C11H17N5O (P-1) was studied in r²SCAN+rVV10, where its splitting of the top two valence bands equals 0.12 eV. C8H10O4 (P-1) was studied in r²SCAN+rVV10, where its splitting of the top two valence bands equals 0.06 eV. Ho2TbRb3Se6 (C2/m) was studied in r²SCAN+rVV10, where its splitting of the top two valence bands equals 0.00 eV. Bi2SrLi2Na2 (R-3m) was studied in r²SCAN+rVV10, where its splitting of the top two valence bands equals 0.00 eV. Within r²SCAN+rVV10, BiPrK2S4 (P2/m) is found to have a splitting of the top two valence bands of 0.40 eV. ordered Ge0.75Si0.25 (P-4m2) was studied in r2SCAN, where its splitting of the top two valence bands equals 0.00 eV. Within r2SCAN, PaLuBa2O6 (Fm-3m) is found to have a splitting of the top two valence bands of 0.00 eV. Within r2SCAN, NaBa3PaO6 (R-3c) is found to have a splitting of the top two valence bands of 0.00 eV. PtS2Cl8 (P21/c) was studied in r²SCAN+rVV10, where its splitting of the top two valence bands equals 0.00 eV. Rb3K2CuSb2 (R-3m) was studied in r²SCAN+rVV10, where its splitting of the top two valence bands equals 0.00 eV. Rb3GeS3 (C2/m) was studied in r²SCAN+rVV10, where its splitting of the top two valence bands equals 0.33 eV. Within r2SCAN, Ca6N3I2Br (P-3m1) is found to have a splitting of the top two valence bands of 0.00 eV. Within r²SCAN+rVV10, C10H8N14Zn (P-1) is found to have a splitting of the top two valence bands of 0.09 eV. Sr6CdHfB6O18 (R-3) was studied in r2SCAN, where its splitting of the top two valence bands equals 0.00 eV. C12H8CdN2O4S (P-421m) was studied in r²SCAN+rVV10, where its splitting of the top two valence bands equals 0.00 eV. Within r2SCAN, CsS2IO8 (C2/m) is found to have a splitting of the top two valence bands of 0.27 eV. CuBiO2 (R-3m) was studied in r2SCAN, where its splitting of the top two valence bands equals 0.44 eV. Within r2SCAN, Rb2ZrI6O18 (R-3) is found to have a splitting of the top two valence bands of 0.16 eV. AlGeF5 (Immm) was studied in r2SCAN, where its splitting of the top two valence bands equals 2.03 eV. Pt2RbO3 (R-3m) was studied in r2SCAN, where its splitting of the top two valence bands equals 0.00 eV. Within r2SCAN, Zn2Rb2OS2 (C2/m) is found to have a splitting of the top two valence bands of 0.11 eV. AgRhCs2H6 (P-3m1) was studied in r2SCAN, where its splitting of the top two valence bands equals 0.01 eV. IrAuS4 (P2/m) was studied in r2SCAN, where its splitting of the top two valence bands equals 0.73 eV. Cu2SiSe2S (Cmc21) was studied in r2SCAN, where its splitting of the top two valence bands equals 0.29 eV.